DFT results

According to PW6B95-D3(BJ)//ωB97X-D3(BJ), the reactant complex of the gas-phase protolysis Ni(tmeda)Cl2 + CH3OH → Ni(tmeda)(CH3O)Cl + HCl (triplet; tmeda: tetramethylethylenediamine) (remark: not checked against measurements) has a relative enthalpy ΔH at 298 K (isolated reactants taken as zero) of -56.9 kJ mol⁻¹.
At the PBE0-D3(BJ)//ωB97X-D3(BJ) level, the prereaction complex for gas-phase formation of PtHCl2I(CO) from PtCl2(CO) and HI by oxidative addition (OA) (singlet) (remark: not checked against measurements) shows a relative enthalpy ΔH at 298 K (isolated reactants taken as zero) of -97.3 kJ mol⁻¹.
At the r2SCAN-D4//ωB97X-D3(BJ) level, the reactant complex of the gas-phase oxygen transfer Rh(acac) + N2O → RhO(acac) + N2 (triplet; acac: acetylacetonate) (remark: not checked against measurements; a ground state's spin is unsure) shows a relative enthalpy ΔH at 298 K (isolated reactants taken as zero) of -102.8 kJ mol⁻¹.
At the ωB97M-V//ωB97X-D3(BJ) level, the pre-reaction complex of the gas-phase ligand exchange Pt(CH2CHCH2)2 + Zn(C2H5)2 → Pt(CH2CHCH2)(C2H5) + Zn(CH2CHCH2)(C2H5) (singlet) (remark: not checked against measurements) shows a relative enthalpy ΔH at 298 K (isolated reactants taken as zero) of -32.0 kJ mol⁻¹.
According to ωB97M-V//ωB97X-D3(BJ), an intermediate minimum on the potential energy surface for the gas-phase oxidative addition Ni(CO)3 + SiH2Cl2 → Ni(SiH2Cl)Cl(CO)3 (singlet, with both the old and the new bonds, off the path) (remark: not checked against measurements) has a relative enthalpy ΔH at 298 K (isolated reactants taken as zero) of 30.7 kJ mol⁻¹.
At the PBE0-D3(BJ)//ωB97X-D3(BJ) level, the MoF6···SiCl3 pre-reaction complex for gas-phase abstraction leading to MoF5 + SiCl3F (doublet) (remark: not checked against measurements) shows a relative enthalpy ΔH at 298 K (isolated reactants taken as zero) of -6.5 kJ mol⁻¹.
At the ωB97M-V//ωB97X-D3(BJ) level, the reactant complex of the gas-phase oxidative addition Co(CO)3 + SiH2Cl2 → CoH(SiHCl2)(CO)3 (doublet) (remark: not checked against measurements) shows a relative enthalpy ΔH at 298 K (isolated reactants taken as zero) of -37.8 kJ mol⁻¹.
At the PW6B95-D3(BJ)//ωB97X-D3(BJ) level, the AlH(CH3)2···HCOOH precursor complex on the gas-phase protolysis pathway to AlH(HCOO)(CH3) + CH4 (singlet) (remark: not checked against measurements) shows a relative enthalpy ΔH at 298 K (isolated reactants taken as zero) of -80.3 kJ mol⁻¹.
At the PBE0-D3(BJ)//ωB97X-D3(BJ) level, the reactant complex of the gas-phase reaction MoCl5 + Si(NH2)(OSiH3)3 → Mo(NHSi(OSiH3)3)Cl4 + HCl (doublet; second reactant: a molecular model of an amino group on oxide; surface modeled: silicon oxynitride) (remark: not checked against measurements) shows a relative enthalpy ΔH at 298 K (isolated reactants taken as zero) of -103.0 kJ mol⁻¹.
At the PBE0-D3(BJ)//ωB97X-D3(BJ) level, the RuOF4···N2H4 precursor complex on the gas-phase protolysis pathway to RuO(NH2NH)F3 + HF (singlet) (remark: not checked against measurements; spin-contaminated) shows a relative enthalpy ΔH at 298 K (isolated reactants taken as zero) of -103.0 kJ mol⁻¹.
At the PBE0-D3(BJ)//ωB97X-D3(BJ) level, the reactant complex of the gas-phase protolysis Cu(iPr-amd) + HCl → CuCl + HiPr-amd (singlet; HiPr-amd: N,N'-diisopropylacetamidine, iPr-amd: N,N'-diisopropylacetamidinate) (remark: not checked against measurements) shows a relative enthalpy ΔH at 298 K (isolated reactants taken as zero) of -61.7 kJ mol⁻¹.
At the r2SCAN-D4//ωB97X-D3(BJ) level, the reactant complex of the gas-phase abstraction Ta((CH3)3CN)(N(CH3)2)3 + H → Ta((CH3)3CN)(CH3NCH2)(N(CH3)2)2 + H2 (doublet) (remark: not checked against measurements) shows a relative enthalpy ΔH at 298 K (isolated reactants taken as zero) of -59.1 kJ mol⁻¹.
According to PW6B95-D3(BJ)//ωB97X-D3(BJ), the reactant complex of the gas-phase reaction Ru(tmm)(CO)2 + SiH(OSiH3)3 → RuH(Si(OSiH3)3)(tmm)(CO)2 (singlet; second reactant: a molecular model of a hydride; surface modeled: silica; tmm: trimethylenemethane) (remark: not checked against measurements) has a relative enthalpy ΔH at 298 K (isolated reactants taken as zero) of -114.7 kJ mol⁻¹.
According to PW6B95-D3(BJ)//ωB97X-D3(BJ), the reactant complex for HfI4 + SiH(OSiH3)3 → Hf(Si(OSiH3)3)I3 + HI in the gas phase (singlet; second reactant: a molecular model of a hydride; surface modeled: silica) (remark: not checked against measurements) has a relative enthalpy ΔH at 298 K (isolated reactants taken as zero) of -49.4 kJ mol⁻¹.
At the PW6B95-D3(BJ)//ωB97X-D3(BJ) level, the reactant complex of the gas-phase protolysis ZrF4 + N2H4 → Zr(NH2NH)F3 + HF (singlet) (remark: not checked against measurements) shows a relative enthalpy ΔH at 298 K (isolated reactants taken as zero) of -94.5 kJ mol⁻¹.
According to r2SCAN-D4//ωB97X-D3(BJ), the Zn(CH3)2···N2H4 precursor complex on the gas-phase protolysis pathway to Zn(NH2NH)(CH3) + CH4 (singlet) (remark: not checked against measurements) has a relative enthalpy ΔH at 298 K (isolated reactants taken as zero) of -39.9 kJ mol⁻¹.
At the r2SCAN-D4//ωB97X-D3(BJ) level, the MoOCl3···CH3 pre-reaction complex for gas-phase abstraction leading to MoOCl2 + CH3Cl (triplet) (remark: not checked against measurements) shows a relative enthalpy ΔH at 298 K (isolated reactants taken as zero) of -36.1 kJ mol⁻¹.
According to ωB97M-V//ωB97X-D3(BJ), an intermediate in the gas-phase ligand-exchange reaction RhCl(CO)2 + BH3 → RhH(CO)2 + BH2Cl (singlet, with both the old and the new bonds) (remark: not checked against measurements) has a relative enthalpy ΔH at 298 K (isolated reactants taken as zero) of -175.4 kJ mol⁻¹.
According to ωB97M-V//ωB97X-D3(BJ), the NbF5···CH3OH precursor complex on the gas-phase protolysis pathway to Nb(CH3O)F4 + HF (singlet) (remark: not checked against measurements) has a relative enthalpy ΔH at 298 K (isolated reactants taken as zero) of -95.1 kJ mol⁻¹.
According to PW6B95-D3(BJ)//ωB97X-D3(BJ), an intermediate in the gas-phase ligand-exchange reaction RhCl(CO)2 + SiH2Cl2 → RhH(CO)2 + SiHCl3 (singlet, whose only reacting bonds are the old Rh-Cl and the new Rh-H) (remark: not checked against measurements) has a relative enthalpy ΔH at 298 K (isolated reactants taken as zero) of -83.7 kJ mol⁻¹.
According to ωB97M-V//ωB97X-D3(BJ), the reactant complex of the gas-phase insertion SiHCl3 + SiH2 → SiH2ClSiHCl2 (singlet) (remark: not checked against measurements) has a relative enthalpy ΔH at 298 K (isolated reactants taken as zero) of -29.1 kJ mol⁻¹.
According to r2SCAN-D4//ωB97X-D3(BJ), an intermediate of the gas-phase ligand exchange Ti(CH3CH(CH3)O)4 + AlH3 → TiH(CH3CH(CH3)O)3 + AlH2(CH3CH(CH3)O) (singlet, with both the old and the new bonds) (remark: not checked against measurements) has a relative enthalpy ΔH at 298 K (isolated reactants taken as zero) of -149.2 kJ mol⁻¹.
At the PBE0-D3(BJ)//ωB97X-D3(BJ) level, the post-abstraction complex for MoOF4 + CH3 → MoOF3 + CH3F (gas phase) (doublet) (remark: not checked against measurements) shows a relative enthalpy ΔH at 298 K (isolated reactants taken as zero) of -92.3 kJ mol⁻¹.
According to ωB97M-V//ωB97X-D3(BJ), the reactant complex of the gas-phase ligand exchange Ga(CH3)3 + Zn(C2H5)2 → Ga(C2H5)(CH3)2 + Zn(C2H5)(CH3) (singlet) (remark: not checked against measurements) has a relative enthalpy ΔH at 298 K (isolated reactants taken as zero) of -27.3 kJ mol⁻¹.
At the ωB97M-V//ωB97X-D3(BJ) level, an intermediate in the gas-phase ligand-exchange reaction InCl3 + AlH(CH3)2 → InHCl2 + Al(CH3)2Cl (singlet, with both the old and the new bonds) (remark: not checked against measurements) shows a relative enthalpy ΔH at 298 K (isolated reactants taken as zero) of -148.3 kJ mol⁻¹.
At the r2SCAN-D4//ωB97X-D3(BJ) level, the entrance-channel complex for gas-phase formation of Al(SiClF2)Cl2 from AlCl3 and SiF2 by insertion (singlet) (remark: not checked against measurements) shows a relative enthalpy ΔH at 298 K (isolated reactants taken as zero) of -90.0 kJ mol⁻¹.
According to r2SCAN-D4//ωB97X-D3(BJ), the product complex of the gas-phase protolysis Ti(N(CH3)2)4 + CH3OH → Ti(N(CH3)2)3(CH3O) + HN(CH3)2 (singlet) (remark: not checked against measurements) has a relative enthalpy ΔH at 298 K (isolated reactants taken as zero) of -100.7 kJ mol⁻¹.
According to PW6B95-D3(BJ)//ωB97X-D3(BJ), the WO2Cl2···SiH3 pre-reaction complex for gas-phase abstraction leading to WO2Cl + SiH3Cl (doublet) (remark: not checked against measurements; strong spin-orbit coupling is left out) has a relative enthalpy ΔH at 298 K (isolated reactants taken as zero) of -33.2 kJ mol⁻¹.
According to r2SCAN-D4//ωB97X-D3(BJ), an intermediate of the gas-phase reaction SiCl(CH3)3 + Si(NH2)4 → Si(CH3)3(NH2) + SiCl(NH2)3 (singlet, whose only reacting bonds are the old Si-N and the new Si-N; second reactant: a molecular model of an amino group; surface modeled: silicon nitride) (remark: not checked against measurements) has a relative enthalpy ΔH at 298 K (isolated reactants taken as zero) of 3.4 kJ mol⁻¹.
At the PBE0-D3(BJ)//ωB97X-D3(BJ) level, the reactant complex of the gas-phase oxidative addition RhCp + SiH2Cl2 → Rh(SiH2Cl)CpCl (triplet) (remark: not checked against measurements) shows a relative enthalpy ΔH at 298 K (isolated reactants taken as zero) of -141.6 kJ mol⁻¹.
According to PBE0-D3(BJ)//ωB97X-D3(BJ), the product complex for the gas-phase ligand-exchange reaction In(CH3)3 + Al(C2H5)3 → In(C2H5)(CH3)2 + Al(C2H5)2(CH3) (singlet) (remark: not checked against measurements) has a relative enthalpy ΔH at 298 K (isolated reactants taken as zero) of -70.1 kJ mol⁻¹.
According to ωB97M-V//ωB97X-D3(BJ), the product complex of the gas-phase ligand exchange Rh(CH2CHCH2)3 + SiH2Cl2 → RhH(CH2CHCH2)2 + SiHCl2CH2CHCH2 (singlet) (remark: not checked against measurements) has a relative enthalpy ΔH at 298 K (isolated reactants taken as zero) of -64.2 kJ mol⁻¹.